First-principles data

With HSE06 hybrid DFT, we obtain for the H_i–Y_Hf center in monoclinic hafnia (P21/c) (charge +1, spin 1/2, about C1 symmetry, nucleus: Hf with 7 O at 2.04 to 2.23 Å, 2.14 Å from the atom with the most spin) (remark: the isotropic part lacks core polarization) a smallest-magnitude principal value of the ¹⁷⁷Hf hyperfine tensor of -16.9 MHz, a ¹⁷⁷Hf principal hyperfine coupling constant (middle by magnitude) of -17.9 MHz and a ¹⁷⁷Hf HFC principal value Aii (greatest in magnitude) of -19.7 MHz.